r²SCAN+rVV10 predicts that the reaction O-H* + Hf(OiPr)4 → O-Hf(OiPr)3* + iPrOH (Hf(OiPr)4 = tetraisopropoxohafnium) at a full inhibitor layer of bis(dimethylamino)dimethylsilane (bound by SiMe2(NMe2)2 + H* → SiC4H12N* + C2H7N; 2.1 per nm²), less one molecule per cell, on a-SiO2 (4.1 OH/nm²) (1.45 nm² cell) (remark: an unconfirmed saddle; one patch of a glass that a learned potential made; the reference layer relaxed to a lower form; the slab has a lower form) has a min of the two reacting H-O distances at the TS of 1.14 angstrom, a larger reactive H-O separation at the transition state of 1.29 angstrom, a min of the two reacting Hf-O distances at the TS of 2.09 angstrom and a larger reactive Hf-O separation at the transition state of 2.40 angstrom.